{"compound": "α-AlF3(01-12) with one added AlF3 unit", "system": "reaction Al(THF)2* + 3 F* → AlF3(THF)2(g) at the added Al atom (originally bonded to 5 F), 1.92 nm² cell", "method": "RPBE//r²SCAN+rVV10", "remark": "not checked against measurements; a state may be metastable", "desorption energy of the etch product [eV]": 1.50}
{"compound": "CdF2(111)", "system": "reaction Cd(HCOO)* + F* → Cd vacancy + CdF(HCOO)(g) at a top Cd atom (originally bonded to 7 F), 1.50 nm^2 surface supercell", "method": "HSE06-D3(BJ)//r²SCAN+rVV10", "remark": "not checked against measurements; a state may be metastable", "desorption energy of the etch product [eV]": 4.18}
{"compound": "5-fold site on the GaF3(01-12) surface", "system": "reaction Ga(NMe3)* + 3 F* → Ga vacancy + GaF3(NMe3)(g) at a top Ga atom (originally bonded to 5 F), 2.01 nm^2 surface supercell", "method": "ωB97M-V//r²SCAN+rVV10", "remark": "not checked against measurements", "desorption energy of the etch product [eV]": 4.66}
{"compound": "β-PbF2 (111) surface", "system": "reaction Pb(PMe3)2* + 2 F* → Pb vacancy + PbF2(PMe3)2(g) at a top Pb atom (originally bonded to 7 F), 1.35 nm^2 surface supercell", "method": "r²SCAN+rVV10", "remark": "not checked against measurements; a state may be metastable; crowded by its periodic images; the vacancy's form may be peculiar to r2SCAN+rVV10", "desorption energy of the etch product [eV]": 1.14}
{"compound": "MnCl2(10-14)", "system": "reaction Mn(Me2amd)2* → Mn vacancy + Mn(Me2amd)2(g) (Me2amd = N,N'-dimethylacetamidinate) at a top Mn atom (originally bonded to 5 Cl), 1.58 nm^2 surface supercell", "method": "HSE06-D3(BJ)//r²SCAN+rVV10", "remark": "not checked against measurements", "desorption energy of the etch product [eV]": 2.98}
{"compound": "β-ZrF4 (100) surface", "system": "reaction Zr(acnac)2* + 2 F* → Zr vacancy + ZrF2(acnac)2(g) (acnac = 4-iminopent-2-en-2-olate) at a top Zr atom (originally bonded to 6 F), 1.54 nm^2 surface supercell", "method": "RPBE//r²SCAN+rVV10", "remark": "not checked against measurements; a state may be metastable; crowded by its periodic images", "desorption energy of the etch product [eV]": -0.63}
{"compound": "SnF4(001)", "system": "reaction Sn(Me2amd)3* + F* → Sn vacancy + SnF(Me2amd)3(g) (Me2amd = N,N'-dimethylacetamidinate) at a top Sn atom (originally bonded to 6 F), 1.65 nm^2 surface supercell", "method": "HSE06-D3(BJ)//r²SCAN+rVV10", "remark": "not checked against measurements; a state may be metastable", "desorption energy of the etch product [eV]": 4.62}
{"compound": "fluorinated monoclinic ZrO2(-111) surface at a F coverage of 18.0 nm⁻²", "system": "reaction Zr(SCH3)4* → Zr vacancy + Zr(SCH3)4(g) at a top Zr atom (originally bonded to 6 F; already out on the surface, 6.4 Å from its lattice site), rebuilt surface, 1.33 nm² simulation cell", "method": "rev-vdW-DF2//r²SCAN+rVV10", "remark": "not checked against measurements; a state may be metastable; includes a rearrangement of the surface; the surface has many rebuilt forms, and lower ones may exist; the surface is metastable, as it has a lower form", "desorption energy of the etch product [eV]": 3.15}
{"compound": "anatase TiO2(101) covered with 10.3 F per nm²", "system": "reaction Ti(NMe2)* + 3 F* → Ti vacancy + TiF3(NMe2)(g) at a top Ti atom (originally bonded to 4 O and 2 F), 1.16 nm^2 surface supercell", "method": "r²SCAN+rVV10", "remark": "not checked against measurements", "desorption energy of the etch product [eV]": 4.05}
{"compound": "W(110) with an adatom", "system": "reaction W(CO)3* → W(CO)3(g) at the added W atom (originally bonded to 4 W), 1.77 nm² cell", "method": "rev-vdW-DF2//r²SCAN+rVV10", "remark": "not checked against measurements; a state may be metastable", "desorption energy of the etch product [eV]": 7.12}
{"compound": "NiF2(110)", "system": "reaction Ni(py)2* + 2 F* → Ni vacancy + NiF2(py)2(g) (py = pyridine) at a top Ni atom (originally bonded to 5 F), 1.20 nm^2 surface supercell", "method": "ωB97M-V//r²SCAN+rVV10", "remark": "not checked against measurements; a state may be metastable; a structure isn't fully relaxed; another spin state is close in energy", "desorption energy of the etch product [eV]": 5.40}
{"compound": "clean (01-12) surface of Cr2O3", "system": "reaction Cr(HCOO)3* + 3 H* (on O) → Cr vacancy holding 3 H + Cr(HCOO)3(g) at a top Cr atom (originally bonded to 5 O), 1.32 nm^2 surface supercell", "method": "HSE06-D3(BJ)//r²SCAN+rVV10", "remark": "not checked against measurements; a state may be metastable; the last uptake includes an O atom's return to its site", "desorption energy of the etch product [eV]": 5.58}